Calculations on orthorhombic Na2BiSb (space group P212121) with r2SCAN+rVV10 yield a net spin moment of 0.00 μB/atom. With r2SCAN+U, we obtain for orthorhombic RbFe4Pa3O12 (space group Amm2) an average volume per atom of 14.7 Å^3/atom. With r2SCAN+U, we obtain for tetragonal Rb2MnCl5 (space group P4/mmm) an average volume per atom of 30.9 Å^3/atom. Calculations on tetragonal SrTc2As2 (space group I4/mmm) with r2SCAN meta-GGA yield a formation enthalpy of -0.58 eV atom⁻¹. With HSE06 hybrid DFT, we obtain for orthorhombic Rb2CuSb (space group Cmcm) a theoretical band-gap energy of 1.87 eV. Calculations on tetragonal SrSiP2 (space group I-42d) with r2SCANh yield an average volume per atom of 22.9 Å^3/atom. With DFT (PBE), we obtain for rhombohedral RbZn4As3 (space group R-3m) a formation enthalpy of -0.28 eV atom⁻¹. Calculations on triclinic LiNi2TeO6 (space group P1) with r2SCAN meta-GGA yield a volumetric mass density of 5.76 g cm⁻³ and a cohesive energy of 4.34 eV atom⁻¹.